DFT results

crystal, system, functional, remark, result
a single F adatom on Au(100), -, r2SCAN+rVV10, -, "shortest adatom–Au bond length at the global-minimum site 2.20 angstrom; adatom height at the lowest-energy site, relative to the outermost atom of the clean surface 1.50 angstrom; Bader charge at the lowest-energy site -0.65 e; absolute Hirshfeld spin moment of the adatom at its most stable site 0.00 Bohr magnetons"
amorphous SiO2 on amorphous InGaZnO4 (model 2), O atom (bonded to 2 Si at 1.61 to 1.65 Å with an angle of 142°; 2.7 Å from the defect's centre; 1.0 Å into the amorphous SiO2 from the interface) at an O vacancy with added N (charge 0; spin moment 1 μB; 1.8 Å into the amorphous SiO2 from the interface) in a stack, PBEsol ΔSCF on HSE06 geometries, atoms' shifts narrowly missed their lab check; one small model of the interface, initial-state term of ΔE_B(O 1s) relative to the same atom in the defect-free model 0.08 eV; final-state (screening) contribution to the O 1s binding energy shift relative to the same atom in the defect-free structure -0.10 eV